Q: What does DFT (PBE) give for rhombohedral ordered Sn0.1Ge0.7Si0.2 in R3m, no. 160?
A: The average volume per atom is 24.2 A^3/atom.

Task: estimate the DFT (PBEsol) result for tetragonal ordered YIn0.5Ga2.5 in I4/mmm, no. 139 (remark: doubtful: it includes the strain energy of another functional's geometry).
Answer: E_form -0.53 eV/atom

Task: estimate the HSE06@PBE result for HgI2-type Cl2Zn.
Answer: theoretical energy band gap 5.24 eV

Q: What does DFT (LDA) give for a sheet of SnHgSeTe (+0.75% biaxial strain in its plane) (remark: doubtful)?
A: The conduction band minimum below the vacuum level is 4.57 eV.